Simulation summary

## CsRbCa2As2 (P4mm)
LDA results
energy of formation: -0.92 eV per atom

## As₂Gd₆PSb₃ (C2/m)
PBEsol results
bulk modulus: 70 GPa

## LuScTe2BrCl (Pmm2), +3% biaxial strain in the (001) plane, other dimensions held
r²SCAN+rVV10 results
calculated smallest direct gap: 1.419 eV

## LaAl2Si2 (P-3m1)
PBEsol results
resistivity from phonons at 300 K (in the basal plane): 13.84 μΩ cm
resistivity from phonons at 300 K (along c): 65.72 μΩ cm
electron-phonon coupling constant λ: 0.310
electrons' mean free path at 300 K: 9.418 nm

## AuRhVW (Pmmm)
PBEsol results
volume: 14.5 Å³ per atom

## AlCl₅H₂ (P1)
PET-OMAD-S+D3(BJ) (machine-learned potential) results
remark: without LO-TO splitting
top optical phonon: 2566 cm⁻¹

## ordered Hf₀.₅Ti₀.₅PdW (Imm2), [010] axis strained uniaxially by +0.75%
r2SCAN results
remark: without LO-TO splitting
top optical phonon: 287 cm⁻¹

## Al₂SSi (I4̄2d), [100] axis strained uniaxially by +2%
HSE06 results
calculated band gap: 1.78 eV

## spinel CdIn₂O₄, ε_biax = +2.4% in the (111) plane, all other strains zero
r2SCAN results
remark: without LO-TO splitting
top optical phonon: 562 cm⁻¹

## ordered Zn₀.₅Cd₀.₅S₀.₂₅Se₀.₅Te₀.₂₅ (Cm)
HSE06 results
density: 5.306 g/cm³
mean distance to the nearest neighbour: 2.498 Å
lattice constant a: 13.89 Å
lattice constant b: 4.186 Å
lattice constant c: 7.366 Å
β of the conventional cell: 100.3 °

## In₃NaP₂S₂ (P4̄m2)
PBEsol results
hole mass (harmonic mean over directions): 0.330 m_e
shear modulus (Hill average): 15.94 GPa
Young's modulus (Hill average): 43.01 GPa
elastic constant C11: 89.06 GPa
elastic constant C12: 19.59 GPa

## IrLiSe₂ (R3̄m)
r²SCAN+D3(BJ) results
mean electron mass: 0.58 electron masses

## CaLiScIn (F-43m), on the lattice of CaMgScIn
PBEsol results
remark: without LO-TO splitting
top optical phonon: 276 cm⁻¹

## BrScTe (C2/m)
HSE06+D3(BJ) results
volume: 32.7 Å³ per atom

## Mo₂O₈Zr (C2/c), [001] axis strained uniaxially by -0.75%
HSE06 results
calculated band gap: 4.35 eV

## Al₂BiGa₂P₃ (P3m1)
HSE06 results
remark: doubtful: it includes the strain energy of another functional's geometry
energy of formation: -0.39 eV per atom